Computed values

With r2SCAN+rVV10, we obtain for Ba3Ag2Sb4 (C2/m) a closest Ag–Sb contact distance of 2.72 Å and a closest Ba–Sb contact distance of 3.55 Å.
Calculations on Zr4SiC2 (Cmcm) with r²SCAN yield a closest Zr–C contact distance of 2.28 Å and a closest Zr–Si contact distance of 2.65 Å.